{"formula": "3R-MoS2", "sg": "R3m", "case": "Au on Mo's site", "xc": "HSE06 hybrid DFT", "d_min(Au–S), q = +1 [angstrom]": 2.35, "displacement of Au from the lattice site in charge state +1 [angstrom]": 0.55, "d_min(Au–S), q = 0 [angstrom]": 2.35, "displacement of Au from the lattice site in charge state 0 [angstrom]": 0.51, "d_min(Au–S), q = -1 [angstrom]": 2.34, "displacement of Au from the lattice site in charge state -1 [angstrom]": 0.58}